First-principles data

YCo₄Ga (F4̄3m, No. 216)
functional: SevenNet-0 (machine-learned potential)
longitudinal speed of sound in a polycrystal: 4.660 km/s
transverse speed of sound in a polycrystal: 1.726 km/s
elastic Debye temperature: 243.1 K